Computed values

Nd2TiVO6 [P21/c], (11-3) surface | r2SCAN | surface formation energy: 1.41 J/m^2